Simulation summary

formula	symmetry	case	functional	VBM depth below vacuum [eV]
monoclinic BaAs2(001) surface	Pc, no. 7	top layer Ba, then BaAs, from the bulk band edges	HSE06	3.40